| Crystal | Space group | System | Theory | Remark | Result |
|---|---|---|---|---|---|
| rhombohedral AlCu2AgSc4 | R-3m, no. 166 | neutral V_Sc defect (8-fold site), 32-atom supercell, referenced to the pure elements | PBEsol | - | defect formation energy 2.1 eV |
| tetragonal Pd4Mo | I4/m, no. 87 | neutral V_Mo defect, 30-atom host supercell | PBEsol | - | density of states N(E) averaged over approximately EF ± 0.4 eV 0.925 states/eV per atom |
| tetragonal Cu5Ni2Pt(100) surface | I4/mmm, no. 139 | 7.2 Å thick layer | HSE06 | doubtful: it includes the strain energy of another functional's geometry | surface energy per unit area 1.7 J m-2 |
| Ta4W3Ir | Pmmm | - | TM | - | density of states N(E) averaged over approximately EF ± 0.4 eV 0.523 states/eV per atom |
| tetragonal AlYLa14 | P4/mmm, no. 123 | - | r²SCAN+rVV10 | - | density of states N(E) averaged over approximately EF ± 0.4 eV 1.430 states/eV per atom |
| tetragonal Nb2Ti | I4/mmm, no. 139 | Zr_Ti defect, substitution level 1/9 | PBEsol | - | density of states N(E) averaged over approximately EF ± 0.4 eV 1.536 states/eV per atom |
| tetragonal AuGeP2(110) surface | I-42d, no. 122 | 7.8 Å thick layer | optB88-vdW | doubtful: the gap is so narrow that the bands may be crossed or inverted | computed band-gap energy 0.1 eV |
| Cu2BiO3 | P21/c | - | AM05 | - | density of states N(E) averaged over approximately EF ± 0.4 eV 0.424 states/eV per atom |